Simulation summary

compound; space group; system; functional; remark; result
MgInGaTe4; I-4; at a temperature of 300 K; r²SCAN+rVV10; -; "a-axis phonon thermal conductivity κ_ph 3.3 W/m·K; κ_lat (b axis) 3.3 W/m·K; lattice thermal conductivity along the c axis 3.5 W/m·K"
Cu4TiS4; I-42m; at a temperature of 300 K; r2SCAN meta-GGA; -; "lattice heat conductivity 3.6 W/m·K; lattice thermal conductivity κ_l in the absence of isotopic disorder 3.7 W/m·K; κ_L at 100 nm grain size 2.0 W/m·K; thermal diffusivity due to phonons 1.7 mm²/s; isochoric volumetric heat capacity 2.18 MJ/(m³ K); C_v-weighted anharmonic phonon linewidth as % of frequency 3.2"
BaCa2Sb2; P-3m1; at a temperature of 600 K; r²SCAN+rVV10; -; "lattice heat conductivity 1.6 W/m·K; lattice thermal conductivity κ_l in the absence of isotopic disorder 1.6 W/m·K; κ_L at 100 nm grain size 1.2 W/m·K; thermal diffusivity due to phonons 1.5 mm²/s; isochoric volumetric heat capacity 1.07 MJ/(m³ K); C_v-weighted anharmonic phonon linewidth as % of frequency 2.8"
BaTeF; C2/m; at a temperature of 300 K; r²SCAN+rVV10; -; "lattice heat conductivity 1.8 W/m·K; lattice thermal conductivity κ_l in the absence of isotopic disorder 1.9 W/m·K; κ_L at 100 nm grain size 1.4 W/m·K; thermal diffusivity due to phonons 1.3 mm²/s; isochoric volumetric heat capacity 1.44 MJ/(m³ K); C_v-weighted anharmonic phonon linewidth as % of frequency 3.1"
MgTiSiO5; Cc; at a temperature of 300 K; r2SCAN meta-GGA; -; "a-axis phonon thermal conductivity κ_ph 3.7 W/m·K; κ_lat (b axis) 4.5 W/m·K; lattice thermal conductivity along the c axis 3.8 W/m·K"
MoPO4; Cmcm; at 600 K; r²SCAN+U; -; "a-axis phonon thermal conductivity κ_ph 15 W/m·K; κ_lat (b axis) 9.0 W/m·K; lattice thermal conductivity along the c axis 11 W/m·K"
RbYO2; R-3m; at a temperature of 600 K; r2SCAN meta-GGA; -; "a-axis phonon thermal conductivity κ_ph 4.1 W/m·K; κ_lat (b axis) 4.1 W/m·K; lattice thermal conductivity along the c axis 2.2 W/m·K"
KFeCl3; Pnma; at 300 K; r²SCAN+U; -; "a-axis phonon thermal conductivity κ_ph 0.84 W/m·K; κ_lat (b axis) 1.8 W/m·K; lattice thermal conductivity along the c axis 0.73 W/m·K"
CaCr2O4; Pnma; at 600 K; r²SCAN+U; -; "a-axis phonon thermal conductivity κ_ph 6.4 W/m·K; κ_lat (b axis) 14 W/m·K; lattice thermal conductivity along the c axis 7.5 W/m·K"
BaPd(PO4)2; R-3; at 600 K; r2SCAN meta-GGA; -; "a-axis phonon thermal conductivity κ_ph 3.0 W/m·K; κ_lat (b axis) 3.0 W/m·K; lattice thermal conductivity along the c axis 1.6 W/m·K"
monoclinic Dy2O3; C2/m; at 300 K; r2SCAN meta-GGA; -; "a-axis phonon thermal conductivity κ_ph 3.6 W/m·K; κ_lat (b axis) 4.2 W/m·K; lattice thermal conductivity along the c axis 3.4 W/m·K"
RhAsS; P213; at a temperature of 300 K; r2SCAN meta-GGA; -; "lattice heat conductivity 29 W/m·K; lattice thermal conductivity κ_l in the absence of isotopic disorder 29 W/m·K; κ_L at 100 nm grain size 13 W/m·K; thermal diffusivity due to phonons 13 mm²/s; isochoric volumetric heat capacity 2.24 MJ/(m³ K); C_v-weighted anharmonic phonon linewidth as % of frequency 0.26"
Ba4PdP2; I-42d; at a temperature of 600 K; r²SCAN+rVV10; -; "a-axis phonon thermal conductivity κ_ph 0.66 W/m·K; κ_lat (b axis) 0.66 W/m·K; lattice thermal conductivity along the c axis 0.79 W/m·K"
Gd3FeAlS7; P63; at 300 K; r2SCAN meta-GGA; -; "a-axis phonon thermal conductivity κ_ph 0.57 W/m·K; κ_lat (b axis) 0.57 W/m·K; lattice thermal conductivity along the c axis 1.0 W/m·K"
BaCu2O4; I41/a; at a temperature of 600 K; r2SCAN meta-GGA; -; "a-axis phonon thermal conductivity κ_ph 3.9 W/m·K; κ_lat (b axis) 3.9 W/m·K; lattice thermal conductivity along the c axis 3.7 W/m·K"
Sr2CuO2Cl2; I4/mmm; at 600 K; r2SCAN meta-GGA; -; "lattice heat conductivity 2.0 W/m·K; lattice thermal conductivity κ_l in the absence of isotopic disorder 2.0 W/m·K; κ_L at 100 nm grain size 1.8 W/m·K; thermal diffusivity due to phonons 0.89 mm²/s; isochoric volumetric heat capacity 2.28 MJ/(m³ K); C_v-weighted anharmonic phonon linewidth as % of frequency 6.0"
RbSn4S8; C2/m; at a temperature of 600 K; r²SCAN+rVV10; "metallic, and in good metals electrons carry most of the heat; the lattice part leaves out scattering by electrons, so may be too high"; "a-axis phonon thermal conductivity κ_ph 1.6 W/m·K; κ_lat (b axis) 1.6 W/m·K; lattice thermal conductivity along the c axis 0.74 W/m·K"
Cu3ZnCr8Se16; R3m; at 300 K; r2SCAN meta-GGA; "metallic, and in good metals electrons carry most of the heat; the lattice part leaves out scattering by electrons, so may be too high"; "lattice heat conductivity 10 W/m·K; lattice thermal conductivity κ_l in the absence of isotopic disorder 10 W/m·K; κ_L at 100 nm grain size 5.1 W/m·K; thermal diffusivity due to phonons 5.3 mm²/s; isochoric volumetric heat capacity 1.93 MJ/(m³ K); C_v-weighted anharmonic phonon linewidth as % of frequency 0.67"
TiMnCoGe; F-43m; at 300 K; r2SCAN meta-GGA; -; "lattice heat conductivity 33 W/m·K; lattice thermal conductivity κ_l in the absence of isotopic disorder 38 W/m·K; κ_L at 100 nm grain size 23 W/m·K; thermal diffusivity due to phonons 11 mm²/s; isochoric volumetric heat capacity 3.08 MJ/(m³ K); C_v-weighted anharmonic phonon linewidth as % of frequency 0.22"
IrSF; R3m; at a temperature of 300 K; r²SCAN+rVV10; -; "a-axis phonon thermal conductivity κ_ph 46 W/m·K; κ_lat (b axis) 46 W/m·K; lattice thermal conductivity along the c axis 2.6 W/m·K"
stibivanite-2O (VSb2O5); -; at a temperature of 300 K; r²SCAN+U; -; "a-axis phonon thermal conductivity κ_ph 5.0 W/m·K; κ_lat (b axis) 1.8 W/m·K; lattice thermal conductivity along the c axis 0.96 W/m·K"
scheelite SrWO4; I41/a; at a temperature of 600 K; r2SCAN meta-GGA; -; "lattice heat conductivity 1.7 W/m·K; lattice thermal conductivity κ_l in the absence of isotopic disorder 1.7 W/m·K; κ_L at 100 nm grain size 1.5 W/m·K; thermal diffusivity due to phonons 0.67 mm²/s; isochoric volumetric heat capacity 2.58 MJ/(m³ K); C_v-weighted anharmonic phonon linewidth as % of frequency 4.6"
CoBO3; R-3c; at a temperature of 600 K; r²SCAN+U; -; "a-axis phonon thermal conductivity κ_ph 30 W/m·K; κ_lat (b axis) 30 W/m·K; lattice thermal conductivity along the c axis 28 W/m·K"
Ag2Cu2O3; I41/amd; at a temperature of 600 K; r2SCAN meta-GGA; -; "a-axis phonon thermal conductivity κ_ph 2.8 W/m·K; κ_lat (b axis) 2.8 W/m·K; lattice thermal conductivity along the c axis 2.4 W/m·K"